Calculated properties

According to r2SCAN, N on P's site next to a vacancy of P in zinc-blende GaP (F-43m) (charge -1) (remark: such values missed their lab check, which had only other elements; one k-point can split like atoms by about 0.3 eV) has an initial-state Ga 2p binding-energy shift from the perfect crystal (one atom 5.7 Å from the defect's centre) of -0.41 eV, an initial-state P 2p binding-energy shift from the perfect crystal (one atom 5.8 Å from the defect's centre) of -0.40 eV and an initial-state Ga 2p binding-energy shift from the perfect crystal (one atom 6.4 Å from the defect's centre) of -0.41 eV.
At the r2SCAN level, the complex formed by a substitutional Cl impurity at the O site and a substitutional Zn impurity at the Ga site in monoclinic gallia (q = 0, sites: O (3 Ga at 1.84–1.94 Å) and Ga (4 O at 1.84–1.87 Å)) (remark: such values missed their lab check, which had only other elements) shows an initial-state Ga 2p binding-energy shift from the perfect crystal (mean over 2 atoms 3.1 Å from the defect's centre) of 0.46 eV and an initial-state Ga 2p binding-energy shift from the perfect crystal (one atom 4.2 Å from the defect's centre) of 0.04 eV.
At the r2SCAN level, the complex formed by a substitutional Ca impurity at the Ga site and a substitutional Ge impurity at the Ga site in alpha-gallium(III) nitride (charge state 0) (remark: such values missed their lab check, which had only other elements) shows an initial-state Ga 2p binding-energy shift from the perfect crystal (one atom 2.8 Å from the defect's centre) of 0.06 eV, an initial-state Ga 2p binding-energy shift from the perfect crystal (one atom 3.5 Å from the defect's centre) of 0.21 eV, an initial-state Ga 2p binding-energy shift from the perfect crystal (one atom 4.0 Å from the defect's centre) of 0.26 eV, an initial-state Ga 2p binding-energy shift from the perfect crystal (mean over 2 atoms 4.2 Å from the defect's centre) of 0.22 eV and an initial-state Ga 2p binding-energy shift from the perfect crystal (mean over 2 atoms 4.6 Å from the defect's centre) of 0.17 eV.